Simulation summary

α-cristobalite SiO2(101) with 4.9 single silanols per nm², band of the Si-O stretch of OH bonded to Hf and Si (mixed with the motion of the slab's own bonds; one mode per cell) at the reacting site after the step B-O-H* + Hf(NMe2)4 → B-O-Hf(NMe2)3* + HNMe2 (earlier: BCl3 binds at O-H and loses Cl as HCl, then H2O replaces the grafted group's Cl with OH, releasing HCl (twice)), 1.6 nm² cell
functional: rev-vdW-DF2
remark: the product may have lower forms
average length of the bonds undergoing the stretching vibration: 1.665 angstrom

amorphous InGaZnO4 with 6.9 OH per nm², band of the symmetric Si-Cl stretch of Cl bonded to Si (mixed with the skeletal bend at Si bonded to two Cl, O and Si; the 3rd highest in wavenumber of 3 such; one mode per cell) at the reacting site before the step O-Si(SiCl3)Cl2* + H2O → O-Si(SiCl3)Cl(OH)* + HCl (earlier: Si2Cl6 binds at O-H and loses Cl as HCl; SiCl3 = trichlorosilyl), 1.2 nm² cell
functional: r2SCAN+rVV10
remark: one small patch, and a learned potential made the glass
average length of the bonds undergoing the stretching vibration: 2.054 angstrom
Cartesian interatomic force constant along the bond: 14.1 eV/Å²
contribution of the assigned motion to the band: 39 %

β-Si3N4(0001) with NH2 and NH coverages of 6.0 and 6.0 nm⁻², band of the C-H stretch of CH3 bonded to N (one mode per cell) at the reacting site after the step N-Hf(NH2)(NEtMe)2* + NH3 → N-Hf(NH2)2(NEtMe)* + HNEtMe (earlier: Hf(NEtMe)4 binds at N-H and loses NEtMe as HNEtMe, then NH3 replaces the grafted group's NEtMe with NH2, releasing HNEtMe), 1.5 nm² cell
functional: rev-vdW-DF2
remark: the product may have lower forms
average length of the bonds undergoing the stretching vibration: 1.112 angstrom

bare ruthenium (0001) substrate, band of the C-H stretch of CH3 bonded to Ru and Si (the higher in wavenumber of 2 such; 2 modes per cell) at the reacting site after the step SiHMe3 → SiMe3* + H*, 1.0 nm² cell
functional: r2SCAN+rVV10
remark: the product may have lower forms
average length of the bonds undergoing the stretching vibration: 1.095 angstrom
Cartesian interatomic force constant along the bond: 30.2 eV/Å²